Calculated properties

ScNiSi₃(100) slab (#65), 5.7 Å thick by DFT-HSE06 (remark: doubtful: it includes the strain energy of another functional's geometry) → surface energy per unit area 1.73 J m-2
Y₂Pt(001) slab (#62), 13.1 Å thick by DFT-r2SCAN → surface energy per unit area 1.03 J m-2
AgCu₇(100) slab (#139), 9.1 Å thick by EAM (force field) → surface energy per unit area 1.25 J m-2
BaZnGa (P63/mmc), (11-20) surface, 8.7 Å film by DFT-r2SCAN → surface energy per unit area 0.72 J m-2
Co2ZnGe (P4/mmm), (110) surface, 6.0 Å film by optB86b-vdW (remark: doubtful: it includes the strain energy of another functional's geometry) → surface energy per unit area 1.57 J m-2
Pb₇S₅Se₂(100) slab (#2), 8.2 Å thick by DFT-PBEsol → surface energy per unit area 0.44 J m-2
ordered In₀.₅Al₀.₅P₀.₂₅As₀.₇₅(112̄0) slab (#156), 8.2 Å thick by DFT-HSE06 → surface energy per unit area 0.52 J m-2
CoPtNi₂(100) slab (#139), 5.4 Å thick by DFT-PBEsol → surface energy per unit area 2.58 J m-2
NbNi₃(101̄0) slab (#194), 8.8 Å thick by DFT (LDA) (remark: doubtful: it includes the strain energy of another functional's geometry) → surface energy per unit area 2.90 J m-2
trigonal BiF₃(0001) slab, 3.6 Å thick by PBEsol+D3 (remark: doubtful: it includes the strain energy of another functional's geometry) → surface energy per unit area 0.50 J m-2
V₇Rh(100) slab (#139), 8.4 Å thick by r²SCAN+SOC (remark: doubtful: it includes the strain energy of another functional's geometry) → surface energy per unit area 2.81 J m-2
V₂Co₂Au(100) slab (#127), 6.8 Å thick by DFT-PBEsol (remark: doubtful: the cells may be in different spin or electronic states, so their differences needn't come from the stated change) → surface energy per unit area 2.66 J m-2